{"compound": "HfMoNb₂", "space_group": "Immm, no. 71", "system": "in the TiNb₂Mo lattice", "method": "WC", "electronic DOS in a window of about ±0.2 eV centered on the Fermi energy [states/eV per atom]": 1.082, "mean carrier speed at the Fermi energy [10⁵ m/s]": 4.308}
{"compound": "Cd₂Mg₄S₃Se₃", "space_group": "P1, no. 1", "method": "HSE06", "calculated band gap [eV]": 3.09}
{"compound": "AsGaIn₄Sb₄", "space_group": "Imm2, no. 44", "system": "(001) biaxial strain, ε_∥ = +1.6%, ε_⊥ = 0", "method": "PET-OMat-S (machine-learned potential)", "strain energy E_s [meV/atom]": 4.537, "average in-plane stress (σ_xx + σ_yy)/2 (tensile > 0) [GPa]": 1.312}
{"compound": "Al₂Bi₃Ga", "space_group": "P3m1, no. 156", "system": "in the GaAl₂Sb₃ lattice", "method": "r²SCAN", "elastic constant C44 [GPa]": 22.49, "Poisson's ratio ν_H in the Hill approximation": 0.326, "polycrystalline longitudinal sound velocity [km s⁻¹]": 3.736, "transverse acoustic velocity v_T in polycrystalline form [km s⁻¹]": 1.898, "elastic Debye temperature θ_D [K]": 205.4}